Simulation summary

formula  symmetry  functional  remark  energy of formation [eV/atom]
MoMgPb2O6  I4/m  DFT-LDA  doubtful: it includes the strain energy of another functional's geometry  -2.10